First-principles data

Task: estimate the r²SCAN+rVV10 result for Ca/Zr co-doped SrTiO3 perovskite (1 Ca replacing Sr and 1 Zr replacing Ti per 8 f.u.) (one quasi-random cell, stress-free) (remark: not checked against measurements; the perovskite cell's tilts and polarity may come from its cation order).
Answer: energy relative to 0.875 perovskite SrTiO3 + 0.125 perovskite CaZrO3 76.9 meV per formula unit